| formula | symmetry | case | theory | result |
|---|---|---|---|---|
| PdAuAg6 | P4/mmm | -2.4% biaxial strain parallel to (001) | MACE-MPA-0 (machine-learned potential) | energy difference ΔE with respect to the unstrained lattice 6.552 meV atom⁻¹; ⟨σ_∥⟩ (tension positive) -2.669 GPa |
| half-Heusler lithium zinc phosphide | - | +1% biaxial strain parallel to (001) | DFT-PBE | directionally averaged hole effective mass (harmonic mean) 0.215 mₑ |